Calculated properties

Formula; Symmetry; Theory; Remark; Computed smallest valence-to-conduction band separation at the same k-point [eV]
Ca6GaSiN2; #225; r²SCAN; -; 0.34
Bi3GaPoTe4; #156; HSE; -; 0.47
ZrSeS2; #11; HSE; -; 1.77
Gd2Cl7; #1; HSE; -; 2.26
marcasite FeTe2; -; HSE; -; 1.47
CaPrCoO4; #107; r2SCAN+U; 4f levels left out; 1.85
PbGeTeS; #160; GGA-PBE; -; 0.78
Tl5Tm2Bi3Te10; #12; HSE; 4f levels left out; 1.24